Task: estimate the r²SCAN result for Zr2Rh3Pd3 [Pmmm].
Answer: shear modulus 96 GPa and Young's modulus 248 GPa

Task: estimate the r2SCAN+rVV10 result for monoclinic ordered Bi2Te0.5S2.5 [C2/m].
Answer: density 6.31 g/cm³, energy above competing phases 134 meV/atom and cohesive energy 3.10 eV/atom

Task: estimate the r2SCAN+rVV10 result for monoclinic Tl3GdBr6 [C2].
Answer: density 5.46 g/cm³, energy above competing phases 73 meV/atom and cohesive energy 3.40 eV/atom

Q: What does r2SCAN+rVV10 give for triclinic Cd7ZnNHTe8 [P1]?
A: The net magnetic moment is 0.00 μB/atom.

Task: estimate the r2SCAN+rVV10 result for rhombohedral tetratin triphosphide [R-3m].
Answer: bulk modulus 60 GPa

Task: estimate the RPBE result for the tetragonal Zr2TcIn (001) surface [P4/mmm] (remark: on the Zr side of (001), with the saddle 1.39 eV below the gas).
Answer: barrier to splitting gaseous N2 in RPBE 0.00 eV

Task: estimate the the study of adsorption in HSE06+D4 (starting from r2SCAN's structures) result for the orthorhombic Ca4Au3Ga (001) surface [Pmm2].
Answer: adsorption energy of CO by HSE06+D4 -0.91 eV

Q: What does r2SCANh give for tetragonal iron(II) aluminate [I41/amd]?
A: The computed band gap is 2.47 eV.